First-principles data

triclinic C22H34MnN6O12 (space group P-1) by r²SCAN+rVV10 => bulk-to-shear modulus ratio 2.48, longitudinal sound velocity 4.62 km/s, transverse sound velocity 2.37 km/s, average acoustic velocity 2.65 km/s, T_Debye 385 K, minimal lattice thermal conductivity (k_min) 1.2 W/m-K
monoclinic BiInPd6Ba2 (space group C2/m) by r²SCAN => ρ × λ (worst axis) 47.2 ×10⁻¹⁶ Ω m²
orthorhombic Au5Ba3 (space group Cmcm) by r²SCAN => barium 5d density of states at the Fermi energy per eV per barium atom 0.51, gold 5d density of states at the Fermi energy per eV per gold atom 0.038
Sc3CO2 (space group Immm) by r²SCAN => interband ε2 at 3 eV 4.3, interband ε2 at 5 eV 6.1
trigonal AuCu4Pd7 (space group P-3m1) by r²SCAN => DOS at EF with SOC 0.72 per eV per atom
monoclinic V2MnO6 (space group C2/c) by r²SCAN+U => μ_0M_s 0.46 T
monoclinic Sc3Y2S6 (space group C2/m) by r²SCAN => yttrium 4d density of states at the Fermi energy per eV per yttrium atom 0.61, scandium 3d density of states at the Fermi energy per eV per scandium atom 0.91, sulfur 3p density of states at the Fermi energy per eV per sulfur atom 0.066
cubic PtCo3N (space group Pm-3m) by r²SCAN => interband ε2 at 3 eV 11, interband ε2 at 5 eV 10
orthorhombic PdRhNiHf (space group Pmmm) by r²SCAN => mean Bader basin volume V_Bader of Hf 12.0 Å^3, mean Bader basin volume V_Bader of Ni 12.6 Å^3, mean Bader basin volume V_Bader of Rh 17.0 Å^3, mean Bader basin volume V_Bader of Pd 16.6 Å^3
cubic Sn4InMg8 (space group Pm-3m) by r²SCAN => real part ε1 of the complex permittivity for 633 nm light 12, Im(ε) at 633 nm 31
triclinic LiFeVP2O10H2 (space group P1) by HSE => calculated energy band gap 3.08 eV
tetragonal CoTa4Si (space group P4/mcc) by r²SCAN => magnitude of e²qQ/h at the Co site 27.0 MHz, highest pure quadrupole resonance frequency of cobalt 5.79 MHz, Si-site Vzz 3.59 ×10²¹ V/m², electric field gradient asymmetry η at the silicon nucleus 0.00